Calculated properties

PET-OMAD-S (machine-learned potential) gives AlGa2P2As [I-4m2] a Hill-averaged shear modulus GH of 42.24 GPa, a polycrystalline Young's modulus (Hill) of 106.7 GPa, a C11 of 139.6 GPa, a C12 of 29.60 GPa, a C13 of 55.99 GPa and a C33 of 111.3 GPa.

PET-OMAD-S (machine-learned potential) gives ordered W₀.₅Mo₀.₅N [#156] a Hill-averaged shear modulus GH of 68.44 GPa, a polycrystalline Young's modulus (Hill) of 189.5 GPa, a C11 of 309.4 GPa, a C12 of 195.5 GPa, a C13 of 255.9 GPa and a C33 of 623.4 GPa.